wurtzite gallium mononitride in P6_3mc, beryllium replacing gallium complexed with manganese replacing gallium, charge -1, spin 2, about Cs symmetry, nucleus: Ga with 4 N at 1.95 to 1.96 Å, 3.18 Å from the atom with the most spin
functional: HSE06 hybrid DFT
quadrupole coupling eQVzz/h of ⁶⁹Ga: 2.85 MHz
field-gradient asymmetry η: 0.48
net spin on the atom (in its Voronoi cell): 0.002 electrons
net s spin on the atom (in its PAW sphere): 0.002 electrons
net p spin on the atom (in its PAW sphere): 0.001 electrons
net d spin on the atom (in its PAW sphere): -0.001 electrons